## Li<sub>2</sub>Co<sub>2</sub>(SO<sub>4</sub>)<sub>3</sub> [Pbcn, #60]
r²SCAN+U fit to orders, Monte Carlo results
Néel temperature T<sub>N</sub> from a fit to the energies of magnetic orderings: 11 K

## FeMoO3 [R3c], transition: Néel
r²SCAN+U fit to orders, Monte Carlo results
Néel temperature T<sub>N</sub> from a fit to the energies of magnetic orderings: 370 K